Calculated properties

Ca1 H4 K1 Rb1 (100) surface (space group I4mm), 11.0 Å film; r²SCAN; ionization potential (IP) 4.15 eV
magnesium boron nitride (Mg3BN3) (space group P4/mmm), (110)-oriented surface, 4.4 Å film; PBEsol; ionization potential (IP) 4.22 eV
BaS3 (space group Aea2), (010) surface, 8.6 Å film; PBEsol; ionization potential (IP) 4.78 eV
Ba2 O5 Y2 (010) surface (space group C2/m), 8.5 Å film; HSE06; ionization potential (IP) 4.29 eV
germanium oxide (GeO2) (space group C2/m), (100)-oriented surface, 13.7 Å film; r²SCAN; ionization potential (IP) 8.84 eV
ordered In0.5Ga0.5S0.5Te0.5, isolated sheet; TASK (remark: doubtful); ionization potential (IP) 5.25 eV
In1 K1 Te2 (100) surface (space group I4/mcm), 8.6 Å film; PBEsol+D3; ionization potential (IP) 5.39 eV
Au1 O6 Sc3 (100) surface (space group P-1), 9.6 Å film; HSE06; ionization potential (IP) 6.63 eV
Pt1 S1 Si1, slab model of the (100) surface, about 9 Å thick, with Se for the outermost S; N12-SX; ionization potential (IP) 5.03 eV
Ag2GeSSe2 (space group Cmc21), (010) surface, 3.6 Å film; PBEsol; ionization potential (IP) 5.25 eV
Bi1 Sb2 Sc1 Se6 (space group Cm), isolated sheet, 2 layers; r2SCAN+rVV10 (remark: doubtful); ionization potential (IP) 4.98 eV
I6 Li2 Te1, Se on the Te site in a sheet, 1 in 7; WC; ionization potential (IP) 6.35 eV
Ge1 S3 Sn1 (space group P21/c), isolated sheet, 2 layers; rev-vdW-DF2; ionization potential (IP) 5.70 eV
ordered W0.5Mo0.5S1.5Se0.5, isolated sheet; HSE06 (remark: doubtful); ionization potential (IP) 6.29 eV
ordered Mg0.5Hg0.5S (11-20) surface (space group R-3m), 7.9 Å film; PBEsol; ionization potential (IP) 6.06 eV
NaAg2AsO4 (space group I-42m), (100) surface, 7.4 Å film; LDA; ionization potential (IP) 5.99 eV